Calculated properties

compound  space group  method  result
CdBaPF  P4/nmm  HSE06  calculated bandgap 1.86 eV
Fd-3m Si(111) on P63/mmc K3P(10-10)  -  r2SCAN+rVV10 with HSE06 band edges  barrier height for holes going from Si to K3P 0.0323 eV; barrier height for electrons going from K3P to Si 0.275 eV